Calculated properties

Formula; Symmetry; Theory; Volume [Å^3/atom]
Cs3IrH6; Fm-3m; SevenNet-l3i5+D3(BJ) (machine-learned potential); 18.1